Calculated properties

We ran r²SCAN on B3W2 (Cmcm) and found that its ρ_calc is 14.17 g/cc, its mean NN distance is 2.007 Å, its lattice parameter along the a axis is 3.217 Å, its lattice parameter b is 19.02 Å, its unit-cell parameter c is 3.067 Å and its average W-site bond length (first coordination sphere) is 2.373 Å.
We ran r²SCAN on GeMn7 (Fm-3m) and found that its ρ_calc is 6.253 g/cc, its mean NN distance is 2.779 Å, its lattice parameter along the a axis is 7.860 Å and its avg. NN distance at the Mn site (12 neighbors) is 2.779 Å.
When ordered SnMgSe0.5Te1.5 (R-3m) is calculated with r²SCAN, the ρ_calc is 5.553 g/cc, the mean NN distance is 3.001 Å, the lattice parameter along the a axis is 4.272 Å, the unit-cell parameter c is 42.44 Å and the avg. NN distance at the Mg site (6 neighbors) is 2.931 Å.
We ran r²SCAN on Ti2SC (P63/mmc) and found that its ρ_calc is 4.646 g/cc, its mean NN distance is 2.247 Å, its lattice parameter along the a axis is 3.205 Å, its unit-cell parameter c is 11.24 Å and its avg. NN distance at the Ti site (3 neighbors) is 2.160 Å. Experiment gives it a density of 4.6 g/cm³ (211 MAX phase) and a = 3.21, c = 11.22 Å (MAX phase).